Calculated properties

DFT (PBEsol) run on MgCdHF3 (space group Cmcm) (remark: doubtful) finished: hole mass (harmonic mean over directions) = 2.278 m_e
DFT (PBE) run on BaPbSn2O6 (space group P4/mmm) (remark: doubtful) finished: hole mass (harmonic mean over directions) = 1.194 m_e
AM05 run on ordered Sc0.5Al0.5N (space group R-3m), +2% axial strain in the [11-20] direction finished: hole mass (harmonic mean over directions) = 0.474 m_e, energy relative to the unstrained cell = 4.685 meV/atom, uniaxial stress, positive in tension = 7.630 GPa
DFT-LDA run on HfGeO4 (space group Cmmm), on the lattice of HfSiO4 finished: hole mass (harmonic mean over directions) = 1.537 m_e
DFT (PBE) run on CaZrCSe (space group P3m1) (remark: doubtful) finished: hole mass (harmonic mean over directions) = 2.077 m_e
RPBE run on ScPb2NbO6 (space group Amm2) finished: hole mass (harmonic mean over directions) = 0.655 m_e
r2SCAN+rVV10 run on Si3Ge3N8 (space group Cc), +1.8% shear strain between [001] and [010] (remark: doubtful) finished: hole mass (harmonic mean over directions) = 1.493 m_e
DFT-LDA run on YScAlN3 (space group Imm2) finished: hole mass (harmonic mean over directions) = 0.389 m_e